{"formula": "ScGe (scandium monogermanide)", "sg": "Cmcm", "case": "r2SCAN structure, axes c < a < b", "xc": "DFT (PBEsol)", "specific Sharvin conductance, (111) plane [×10¹⁵ S/m²]": 0.567}
{"formula": "the reaction BHCl* → BCl* + H* on Cu(111)", "xc": "harmonic transition-state theory on r²SCAN+rVV10//rev-vdW-DF2", "remark": "the same calculation in rev-vdW-DF2 missed its lab check on barriers", "log₁₀ of the forward rate constant kf (s⁻¹) at 200 °C": 10.1, "log₁₀ of the forward rate constant kf (s⁻¹) at 300 °C": 10.6, "log₁₀ of the forward rate constant kf (s⁻¹) at 400 °C": 11.0, "log10 of the backward rate constant in site⁻¹ s⁻¹ at 300 °C and unit coverages": 9.6}
{"formula": "gas-phase reaction SiCl(CH3)3 + Si(OSiH3)3 → Si(CH3)3 + SiCl(OSiH3)3", "case": "second reactant: a molecular model of an E′ centre, which is a threefold Si with an unpaired electron; surface modeled: silica", "xc": "PBE0-D3(BJ)//ωB97X-D3(BJ)", "remark": "not checked against measurements", "doublet TS enthalpy relative to isolated reactants (T = 298 K) [kJ mol⁻¹]": 45.8}
{"formula": "HfO2(-111) (monoclinic, hydroxylated, 2.3 terminal OH nm⁻² + 2.3 bridging OH nm⁻²)", "case": "surface O atom (bonded to H and 2 Hf; 0.3 Å below the adsorbate-free surface's top heavy atom) beside the adsorbed product of the step O-H* + Hf(OtBu)4 → O-Hf(OtBu)3* + tBuOH, coverage 0.76 per nm²", "xc": "PBEsol ΔSCF on r²SCAN+rVV10 geometries", "remark": "its lab check passed, but had no case like this; the product may have lower forms", "O 1s XPS binding energy referred to the vacuum level of the surface before adsorption and calibrated to a single measured peak [eV]": 536.28, "oxygen 1s core-electron binding energy shift (ΔCEBE) from the same level in the substrate [eV]": 0.93}
{"formula": "gaseous NiCp2", "case": "name: bis(cyclopentadienyl)nickel", "xc": "PBE0-D3(BJ)//ωB97X-D3(BJ)", "remark": "the singlet is spin-contaminated, so the true gap is probably about twice this", "singlet–triplet splitting ΔEST (singlet minus triplet, no ZPE) [eV]": 0.41}
{"formula": "O-vacancy defect near the interface between Si4O5N2 and Si(001)", "case": "2.8 Å into the amorphous Si4O5N2 from interface 1, at a site bonded to 2 Si", "xc": "TASK", "remark": "one site in one model; includes a wider rearrangement of the stack; not converged with the cell's size; the same calculation in HSE06 missed its lab check", "defect effective U parameter centered on charge state +1 [eV]": -0.37}
{"formula": "hydrogenated amorphous silicon carbide (SiC:H) with 42% H (modelled as Si40C44H60)", "case": "reaction Si-Si + NH3 → Si-NH2 + H-Si of one molecule with one Si-Si bond, at one 2.47 Å bond picked for a low transition state, with the attacked Si bonded to 3 C and 1 Si, and the leaving Si to 3 C and 1 Si at angles of 101°, 110° and 119° to the bond", "xc": "PBE0-D3(BJ) on r²SCAN+rVV10 geometries", "remark": "the same calculation in r2SCAN+rVV10 missed its lab check on reaction energies; the glass is a bond-switching model", "ΔrE relative to the infinitely separated molecule and glass, negative if exoergic [eV]": 0.06}
{"formula": "free pair of neutral magnesium atoms", "case": "lowest electronic state found, relative to the separate atoms", "xc": "scalar-relativistic PBE0", "remark": "not checked against measurements", "pair potential V(r) at r = 0.8 Å [eV]": 98.13, "pair potential V(r) at r = 0.9 Å [eV]": 61.69, "pair potential V(r) at r = 1 Å [eV]": 40.72, "pair potential V(r) at r = 1.1 Å [eV]": 28.32, "pair potential V(r) at r = 1.2 Å [eV]": 20.70, "pair potential V(r) at r = 1.3 Å [eV]": 15.78}
{"formula": "vacuum-separated Hf0.5Zr0.5O2 (110) slab containing 8 cation planes and constructed from the tetragonal structure (space group P42/nmc)", "case": "indexed on a 3.6 × 3.6 × 5.2 Å cell, Hf and Zr in alternate planes, in-plane lattice relaxed, with areas as cut, bare", "xc": "HSE06 on r²SCAN+rVV10 geometries", "remark": "not checked against measurements", "specific surface energy (mean of both faces) [J m-2]": 1.60, "relative energy with the bulk monoclinic (P21/c) phase set to zero [meV per cation]": 451.6, "parent-crystal ΔE vs. bulk monoclinic (P21/c) [meV per cation]": 124.8, "magnitude of the vacuum-level offset between the two faces [eV]": 0.02}
{"formula": "carbon–chlorine neutral-atom pair in isolation", "case": "lowest electronic state found, head-on collision, by centre-of-mass energy", "xc": "scalar-relativistic r²SCAN", "remark": "not checked against measurements", "apsis of the collision at 1 eV [Å]": 1.230, "apsis of the collision at 3 eV [Å]": 1.185, "apsis of the collision at 10 eV [Å]": 1.083, "apsis of the collision at 30 eV [Å]": 0.936, "apsis of the collision at 100 eV [Å]": 0.727, "apsis of the collision at 300 eV [Å]": 0.4946}
{"formula": "diamond cubic Si", "sg": "Fd-3m", "case": "As on Si's site next to interstitial N, charge +1, spin 1/2, about C1 symmetry, nucleus: Si with 4 Si at 2.33 to 2.36 Å, 3.72 Å from the atom with the most spin, the lower in isotropic coupling's size of 2 such", "xc": "r²SCAN on HSE06 geometries", "remark": "this charge is never the stable one", "Voronoi atomic spin population ρ [electrons]": 0.030}
{"formula": "a free-standing (110) film of 10 cation layers cut from rock salt (Fm-3m) MgO", "case": "2×2 cell, with 2 HF taken up on each face per 50 Å² cell", "xc": "r²SCAN+rVV10", "remark": "not checked against measurements; sensitive to the arrangement of H; the k-mesh can miss a band edge", "ionization energy averaged over both surfaces [eV]": 6.69, "electron affinity referenced to the mean vacuum level of the two surfaces [eV]": 2.31, "computed energy band gap (counting any surface states) [eV]": 4.38}